{"formula": "TiRu3C", "sg": "Pm-3m", "xc": "DFT (r2SCAN)", "net magnetization [μ_B/atom]": 0.00}
{"formula": "LaNiPb", "sg": "No. 187", "xc": "DFT (r2SCAN)", "net magnetization [μ_B/atom]": 0.00}